First-principles data

r2SCAN predicts that a Na dopant on a Si site in low quartz (silica) has a number of unpaired spins in charge state +3 of 0.0, a number of unpaired spins in charge state +1 of 0.0, a number of unpaired spins in charge state 0 of 1, a number of unpaired spins in charge state -1 of 0.0, a number of unpaired spins in charge state -2 of 1 and a number of unpaired spins in charge state -3 of 0.0.
detailed balance with unit sticking on optB88-vdW//rev-vdW-DF2 predicts that SiH₃OH adsorbed on the (110) facet of Mo₅Si₃ with Si as the terminating layer (remark: the same calculation in rev-vdW-DF2 missed its lab check on binding energies) has a log10 k_des(200 °C) in s⁻¹ of 4.2, a log10 k_des(300 °C) in s⁻¹ of 6.4 and a log10 k_des(400 °C) in s⁻¹ of 7.9.
PBEsol predicts that RuAl (space group Pm-3m) (under a constant hydrostatic pressure of 4 GPa, in tension along [100], other stresses relaxed, stress and strain counted from the hydrostatic state) has a true axial stress σt under 15% tensile strain of 24.8 GPa, a true axial stress σt under 16.2% tensile strain of 24.4 GPa and a true axial stress σt under 17.5% tensile strain of 23.2 GPa.
r2SCAN-D4//ωB97X-D3(BJ) predicts that the post-reactive complex for HfF₄ + TiCl₄ → HfClF₃ + TiCl₃F (ligand exchange, gas phase) (spin-zero state) (remark: not checked against measurements) has a 298 K enthalpy referenced to the isolated reactants of -58.3 kJ mol⁻¹.